Computed values

Formula; Space group; System; Method; Remark; Result
L12 SnPt₃; -; lead on the tin site (PbSn), site fraction 1/8; HSE06; -; density of states within about 0.4 eV of the Fermi energy 0.241 states/eV per atom
Pt₈PdNi₇; C2/m; well-separated dopants; HSE06; doubtful: the run may have ended in a false, metastable or unconverged electronic or spin state; "density of states within about 0.4 eV of the Fermi energy 0.326 states/eV per atom; spin polarisation of the electronic states near the Fermi level -21.97 %; net spin magnetic moment per cell 23.28 Bohr magnetons; maximum spin magnetic moment on a single atom 1.417 Bohr magnetons"
TiMo; Pmmn; neutral Ti vacancy (next to 8 Mo and 6 Ti), 32-atom cell; HSE06; -; density of states within about 0.4 eV of the Fermi energy 0.746 states/eV per atom
GaAu₂MgBa; I4̄m2; indium on the gold site (InAu), site fraction 1/10; r2SCAN+SOC; -; density of states within about 0.4 eV of the Fermi energy 0.507 states/eV per atom
TiNbCSn; P3̄m1; neutral vacant niobium site (VNb), calculated in a cell of 32 atoms; LDA; -; density of states within about 0.4 eV of the Fermi energy 0.505 states/eV per atom
Ga₆RhLa; P4/mmm; neutral vacant rhodium site (VRh), calculated in a cell of 32 atoms; HSE12s; -; density of states within about 0.4 eV of the Fermi energy 0.271 states/eV per atom
Fe4CoAl5; P4/mmm; neutral O interstitial, 40-atom cell; SOGGA; doubtful; density of states within about 0.4 eV of the Fermi energy 0.865 states/eV per atom
SnAuAg₂; P4/mmm; neutral tin on the gold site (SnAu), calculated in a cell of 32 atoms; r2SCAN; -; density of states within about 0.4 eV of the Fermi energy 0.303 states/eV per atom
V₈NbHf₃; Cm; neutral hydrogen in an interstitial position (Hᵢ), calculated in a cell of 36 atoms; PBEsol; doubtful: it relaxed to a cell whose proportions differ from the given one's by over 8%; density of states within about 0.4 eV of the Fermi energy 1.591 states/eV per atom
Sc₆P₂Te₃S; P1̄; selenium on the phosphorus site (SeP), site fraction 1/6; HSE06; -; density of states within about 0.4 eV of the Fermi energy 0.344 states/eV per atom
WTa₃O₆; R3; -; r2SCAN; doubtful: the cells may differ in a second way, such as a distortion that only some of them made, so their differences needn't come from the stated change; density of states within about 0.4 eV of the Fermi energy 0.518 states/eV per atom
CaMg4Au2; P42/mnm; Na substituting for Ca, 1 in 4; PBEsol; -; density of states within about 0.4 eV of the Fermi energy 0.388 states/eV per atom
MnLaSi; P4/nmm; neutral vacant lanthanum site (VLa), calculated in a cell of 24 atoms; PBEsol; -; "density of states within about 0.4 eV of the Fermi energy 0.905 states/eV per atom; spin polarisation of the electronic states near the Fermi level -36.17 %; net spin magnetic moment per cell 15.26 Bohr magnetons; maximum spin magnetic moment on a single atom 1.877 Bohr magnetons"
VMnRbBr₆; P312; neutral hydrogen in an interstitial position (Hᵢ), calculated in a cell of 27 atoms; r2SCAN; doubtful: the cells may be in different spin or electronic states, so their differences needn't come from the stated change; density of states within about 0.4 eV of the Fermi energy 0.200 states/eV per atom
Al₅Ag₄Ni; Pm; neutral vacant aluminum site (VAl) (site 4 of 5), calculated in a cell of 40 atoms; optB86b-vdW; -; density of states within about 0.4 eV of the Fermi energy 0.304 states/eV per atom
La6In2CO; Fm-3m; N substituting for C, 1 in 4; HSEsol; -; density of states within about 0.4 eV of the Fermi energy 0.400 states/eV per atom
ZrNb3N4; P-6m2; neutral Zr-on-Nb antisite (site 1 of 2), 32-atom cell; LDA; -; density of states within about 0.4 eV of the Fermi energy 0.282 states/eV per atom
Zn₂AgPd₉; P4/mmm; -; vdW-DF2; -; density of states within about 0.4 eV of the Fermi energy 0.855 states/eV per atom
WMoRb₂Br₁₂; R3̄m; -; PBEsol; -; "density of states within about 0.4 eV of the Fermi energy 0.517 states/eV per atom; spin polarisation of the electronic states near the Fermi level 64.71 %; maximum spin magnetic moment on a single atom 1.162 Bohr magnetons"
Mn₃CrTa₂; R3̄m; molybdenum on the tantalum site (MoTa), site fraction 1/8; r2SCAN+rVV10; doubtful; "density of states within about 0.4 eV of the Fermi energy 0.750 states/eV per atom; spin polarisation of the electronic states near the Fermi level 19.91 %; net spin magnetic moment per cell 18.81 Bohr magnetons; maximum spin magnetic moment on a single atom 2.319 Bohr magnetons"
RhIr₃La₂Si₄; P4̄m2; -; PBEsol; -; density of states within about 0.4 eV of the Fermi energy 0.430 states/eV per atom
Ti₅HfC₃; C2/m; neutral vacant carbon site (VC) (site 4 of 4), calculated in a cell of 36 atoms; r2SCAN+SOC; -; density of states within about 0.4 eV of the Fermi energy 0.666 states/eV per atom
Cu₄Ag; C2/m; cobalt on the copper site (CoCu), site fraction 1/24; HSE06; -; "density of states within about 0.4 eV of the Fermi energy 0.214 states/eV per atom; spin polarisation of the electronic states near the Fermi level -1.78 %; net spin magnetic moment per cell 1.992 Bohr magnetons; maximum spin magnetic moment on a single atom 2.019 Bohr magnetons"
Ni₅PdPt₂; R3m; -; r2SCAN; -; "density of states within about 0.4 eV of the Fermi energy 0.945 states/eV per atom; spin polarisation of the electronic states near the Fermi level -65.66 %; maximum spin magnetic moment on a single atom 0.959 Bohr magnetons"